compound; case; theory; remark; result
clean rutile GeO2(110) slab; ordered monolayer of C6H6O (R-OH → RO* + H*, R = phenyl, H* on a surface anion); optB88-vdW on rev-vdW-DF2 geometries; "not checked against measurements; sensitive to the slab's thickness; a small difference, which magnifies errors; at one density or more, protons moved, so the layer isn't quite the equation's product"; differential reaction energy per molecule from 3.74 to 4.20 molecules/nm² (negative = favorable) -1.3 eV
clean AlN(10-10); ordered monolayer of the thiol C6HF5S (R-SH → RS* + H*, R = pentafluorophenyl, H* on a surface anion); BEEF-vdW on rev-vdW-DF2 geometries; "not checked against measurements; a small difference, which magnifies errors"; "differential reaction energy per molecule from 2.59 to 3.24 molecules/nm² (negative = favorable) -2.8 eV; differential reaction energy per molecule from 3.24 to 4.32 molecules/nm² (negative = favorable) -1.8 eV"
clean monoclinic ZrO2(-111); ordered monolayer of the amine C10H6F17N (R-NH2 → RNH2*, R = 1H,1H,2H,2H-perfluorodecyl); rev-vdW-DF2; "not checked against measurements; a small difference, which magnifies errors"; differential reaction energy per molecule from 2.25 to 3.38 molecules/nm² (negative = favorable) -1.2 eV
adsorbate-free Al(111) surface; ordered monolayer of the phosphonic acid C4H11O3P (R-PO(OH)2 → RPO3* + H2, R = butyl); optB88-vdW on rev-vdW-DF2 geometries; "not checked against measurements; a thicker slab binds a little more weakly; a small difference, which magnifies errors"; differential reaction energy per molecule from 3.63 to 4.15 molecules/nm² (negative = favorable) -3.9 eV
clean wurtzite ZnO(10-10) slab; ordered monolayer of the amine C18H39N (R-NH2 → RNH2*, R = octadecyl); BEEF-vdW on rev-vdW-DF2 geometries; "not checked against measurements; a small difference, which magnifies errors"; "differential reaction energy per molecule from 2.98 to 3.98 molecules/nm² (negative = favorable) -2.1 eV; differential reaction energy per molecule from 3.98 to 4.47 molecules/nm² (negative = favorable) -1.1 eV"
clean rutile TiO2(110) slab; ordered monolayer of the phosphonic acid C12H11O3P (R-PO(OH)2 → RPO3H* + H*, R = biphenyl-4-yl, H* on a surface anion); optB88-vdW on rev-vdW-DF2 geometries; "not checked against measurements; sensitive to the slab's thickness; a small difference, which magnifies errors; at one density or more, not every molecule is bonded to the surface; at one density or more, protons moved, so the layer isn't quite the equation's product"; differential reaction energy per molecule from 3.49 to 5.23 molecules/nm² (negative = favorable) -1.5 eV
bare tetragonal SrTiO3(001), SrO-ended; ordered monolayer of the sulfonic acid C12H26O3S (R-SO3H → RSO3* + H*, R = dodecyl, H* on a surface anion); rev-vdW-DF2; "not checked against measurements; a small difference, which magnifies errors"; "differential reaction energy per molecule from 2.20 to 3.30 molecules/nm² (negative = favorable) -3.6 eV; differential reaction energy per molecule from 3.30 to 4.95 molecules/nm² (negative = favorable) -2.8 eV"